DFT results

According to HSE06+SOC, holes in Ba2InGaO5 in Imma has a Seebeck coefficient at 600 K (doping 1e+18 per cm³) of 586 μV/K, a Seebeck coefficient at 600 K (doping 1e+19 per cm³) of 388 μV/K, a Seebeck coefficient at 600 K (doping 1e+20 per cm³) of 191 μV/K and a Seebeck coefficient at 600 K (doping 1e+21 per cm³) of 32 μV/K.
At the r²SCAN+rVV10 level, ZnSnSbAs in Cc shows a rms displacement along one axis at 298 K (Zn) of 0.120 Å, a rms displacement along one axis at 298 K (Sn) of 0.105 Å, a rms displacement along one axis at 298 K (Sb) of 0.105 Å and a rms displacement along one axis at 298 K (As) of 0.103 Å.